According to PBEsol on r2SCAN geometries, the recoil ejection of HfCl from the surface of amorphous HfO2 with 6.7 OH per nm², then modified (OH replaced by Cl: 3.3 per nm²) (kick along the outward normal to the group HfCl as a whole with ligands that it shared with its neighbours, which has 5 Hf-O, 1 Hf-Cl and 1 Cl-Hf bonds to the surface and whose Hf lies 3.39 Å below the highest atom, 1.19 nm² cell at 0 K) (remark: not checked against measurements; a learned potential made the glass) has a frozen-fragment dissociation energy for loss of neutral HfCl of 20.80 eV.
According to r²SCAN, a nearest-neighbor Bi_Si–Siᵢ pair in diamond cubic Si (N↑ − N↓ equivalent to 0 μB at q = +1 and 1 μB at q = 0, higher-lying local minimum at q = 0) (remark: from an extrapolated curve; such barriers missed their lab check, and real ones can be far lower) has a height of the crossing point above the initial-state minimum in the configuration coordinate diagram, electron capture at q = +1 of 0.01 eV, an electron capture barrier from Marcus theory (initial charge state +1) of 0.00 eV, a ΔE_b for hole capture, q = 0 (classical, from potential energy curves along the configuration coordinate) of 0.60 eV and an activation barrier for capture of a hole at charge 0, Marcus model of 0.70 eV.